First-principles data

## Ni2Si (space group Pnma), (011) surface, outer planes as cut: Si2/Si2/Ni2/Ni2 at depths of 0.0/0.9/1.1/1.9 Å, axes: 5.0 × 3.7 × 7.0 Å
rev-vdW-DF2 results
remark: not checked against measurements
work function: 4.96 eV
measured: Ni2Si (Pnma): work function 4.9 eV

## NiSi2 (335) surface, fluorite-type, no reconstruction, stepped surface with (111) terraces ending in a full Si-Ni-Si layer, edge termination ranked second in stability by PBEsol at the midpoint of the chemical potential range, minimum coordination number 5 (on Si), 1 extra Si atom per period with respect to the crystal and its terraces
DFT (PBEsol) results
remark: not checked against measurements
work function: 4.65 eV

## bare Al(111) surface
RPBE on r2SCAN+rVV10 geometries results
work function: 3.97 eV

## W(110) under 3% of biaxial compression
RPBE results
work function: 4.82 eV

## CoSi (110) surface (space group P2_13, No. 198), outer planes as cut: Si/Si/CoSi/Co at depths of 0.0/0.4/1.0/1.6 Å
RPBE//rev-vdW-DF2 results
remark: not checked against measurements
work function: 4.70 eV
measured: CoSi (P213): work function 4.87 eV (polycrystal)

## PtAl2 (space group Fm-3m), (111) surface, outer planes as cut: Al/Al/Pt/Al at depths of 0.0/1.7/2.6/3.4 Å
RPBE//rev-vdW-DF2 results
remark: not checked against measurements
work function: 4.30 eV

## RhSi (111) surface (space group Pnma, No. 62), outer planes as cut: Si/Rh/Si2/Rh at depths of 0.0/0.2/0.3/0.4 Å, axes: 5.6 × 3.1 × 6.4 Å
optB88-vdW//rev-vdW-DF2 results
remark: not checked against measurements
work function: 4.82 eV

## VSi2 (10-13) surface (space group P6_222, No. 180), outer planes as cut: Si/V2/Si/Si2 at depths of 0.0/0.3/0.7/1.0 Å
optB88-vdW//rev-vdW-DF2 results
remark: not checked against measurements
work function: 4.25 eV
measured: VSi2 (P6222): work function 3.2 eV (298 K)